DFT results

Compound; Case; Functional; Remark; Result
aqueous cleavage of the Si-Cl bond of Si(OSiH3)(OH)2-Cl (a cluster model of SiO2 with leftover Cl) by water; 3 additional explicit water molecules, pure water, direct pathway without an adduct; ωB97M-V/SMD//B3LYP-D4; this method missed its lab check; "free energy of activation ΔG_act (25 °C, max. rise from reactants or any prior minimum) 39.6 kJ mol⁻¹; common logarithm of the transition-state theory (TST) rate per bond per second in pure water at 25 °C 5.8"
aqueous reaction in which HF breaks the Sn-O bond of the Sn(CH3)(OH)2-OSn(OH)2CH3 cluster (a model for a tin-oxo metal oxide resist); extra explicit H2O: 3, etchant: 1 mol/L, path: alternative to lowest found, mechanism: metal binds incoming group first; r2SCAN-D4/SMD//B3LYP-D4; "this method missed its lab check; rough, as a constrained structure stands in for a saddle; the metal has fewer neighbors than in many solids, so may react far more easily than its film; the metal may hold too few waters; ωB97M-V's barriers on metals are below measured ones; forms with a further bridge, which can be much lower, were left out"; free energy of activation ΔG_act (25 °C, max. rise from reactants or any prior minimum) 50.9 kJ mol⁻¹
ethylenediamine-assisted hydrolysis of the Si–N bond in the silicon nitride cluster model Si(NHSiH3)2(OH)-NHSiH3 in aqueous solution; 3 additional explicit water molecules, 1 M etchant, associative mechanism; ωB97M-V/C-PCM//B3LYP-D4; "this method missed its lab check; ωB97M-V's Si-N barriers are far below those from measured etch rates"; "free energy of activation ΔG_act (25 °C, max. rise from reactants or any prior minimum) 67.8 kJ mol⁻¹; log10 of the reaction rate per bond in 1/s from the Eyring equation at 25 °C with 1 M etchant 0.9"
Si-Br scission by OH⁻ (aq., SiH(SiH3)2-Br cluster for post-halogen-etch Si); with 3 extra water molecules treated explicitly, 1 mol L⁻¹ etchant, direct pathway involving no adduct; r2SCAN-D4/SMD//B3LYP-D4; "this method missed its lab check; rough, as its top isn't a saddle"; "free energy of activation ΔG_act (25 °C, max. rise from reactants or any prior minimum) 35.3 kJ mol⁻¹; log10 of the reaction rate per bond in 1/s from the Eyring equation at 25 °C with 1 M etchant 6.6"
oxidation of the Ge–Si bond in the SiGe cluster model Ge(SiH3)(OH)2-SiH3 by H2O2 in aqueous solution; no further explicit waters, etchant at 1 mol/L, one-step oxidation; ωB97M-V/SMD//B3LYP-D4; "this method missed its lab check; B3LYP-D4 and ωB97M-V disagree, so the saddle may be misplaced; a lower path may exist; probably too high, as this functional overestimates saddles with a long O-O bond; ωB97M-V's barriers for Ge and SiGe are far above those from measured etch rates"; "free energy of activation ΔG_act (25 °C, max. rise from reactants or any prior minimum) 159.2 kJ mol⁻¹; log10 of the reaction rate per bond in 1/s from the Eyring equation at 25 °C with 1 M etchant -15.1; per-bond log_10(k_TST/L mol⁻¹ s⁻¹) at 25 °C in the dilute limit -15.1"
Si–Ge bond oxidation by peracetic acid in water (SiH2(GeH3)–GeH3 cluster model of SiGe); 3 extra explicit H2O, [etchant] = 1 M, multistep oxidation, not the lowest path found; ωB97M-V/C-PCM//B3LYP-D4; "this method missed its lab check; ωB97M-V's barriers for Ge and SiGe are far above those from measured etch rates"; free energy of activation ΔG_act (25 °C, max. rise from reactants or any prior minimum) 129.5 kJ mol⁻¹
Ta–O bond cleavage in TaO(OH)2-OTaO(OH)2 (a cluster model of Ta2O5) by HCl in aqueous solution; pathway via initial coordination of the entering group to the metal, an alternative to the lowest one located, 3 additional explicit waters, preassembled etchant at 1 mol/L; PBE0-D3(BJ)/SMD//B3LYP-D4; "this method missed its lab check; rough, as a constrained structure stands in for a saddle; the metal has fewer neighbors than in many solids, so may react far more easily than its film; the metal may hold too few waters; ωB97M-V's barriers on metals are below measured ones; forms with a further bridge, which can be much lower, were left out"; free energy of activation ΔG_act (25 °C, max. rise from reactants or any prior minimum) 42.1 kJ mol⁻¹
aqueous oxidation of the Si-Si bond of Si(SiH3)(NH2)(OH)-SiH3 (a cluster model of silicon with nitrogen) by HO2⁻; 1 M etchant, +3 explicit H2O, multi-step oxidation; LC-ωPBE-D3(BJ)/SMD//B3LYP-D4; this method missed its lab check; "free energy of activation ΔG_act (25 °C, max. rise from reactants or any prior minimum) 44.4 kJ mol⁻¹; log10 of the reaction rate per bond in 1/s from the Eyring equation at 25 °C with 1 M etchant 5.0"
reaction in which H2SO5 oxidizes the Si-Si bond of the silicon model cluster SiH(SiH3)2-SiH3 in water; +3 explicit H2O, [preassociated etchant] = 1 M, one-step oxidation; LC-ωPBE-D3(BJ)/SMD//B3LYP-D4; this method missed its lab check; "free energy of activation ΔG_act (25 °C, max. rise from reactants or any prior minimum) 155.6 kJ mol⁻¹; log10 of the per-bond transition state theory rate in s⁻¹ at 25 °C with 1 M preformed etchant complex -14.5"
the aqueous cleavage of the Si-H bond of Si(AsH2)(SiH3)(OH)-H (a cluster model of silicon with arsenic) by OH⁻; 3 further explicit waters, etchant at 1 mol/L, an alternative to the lowest path found, associative path; ωB97M-V/SMD//B3LYP-D4; this method missed its lab check; free energy of activation ΔG_act (25 °C, max. rise from reactants or any prior minimum) 58.0 kJ mol⁻¹
oxidation of the Si–Ge bond in the SiGe cluster model SiH2(GeH3)-GeH3 by H2O2 in aqueous solution; +3 explicit H2O, 1 M etchant, 1-step oxidation, alternative to the lowest route found; DLPNO-CCSD(T)/CBS//B3LYP-D4 plus ωB97M-V/SMD solvation; "this method missed its lab check; ωB97M-V's barriers for Ge and SiGe are far above those from measured etch rates"; free energy of activation ΔG_act (25 °C, max. rise from reactants or any prior minimum) 141.1 kJ mol⁻¹
Si–O scission (cluster: Si(CH3)(OH)2-OSiH3, model for: low-k OSG, etchant: HCl, solvent: water); 3 additional explicit water molecules, 1 M preassociated etchant, direct pathway without an adduct, not the lowest pathway found; DLPNO-CCSD(T)/CBS//B3LYP-D4 plus ωB97M-V/SMD solvation; this method missed its lab check; free energy of activation ΔG_act (25 °C, max. rise from reactants or any prior minimum) 95.6 kJ mol⁻¹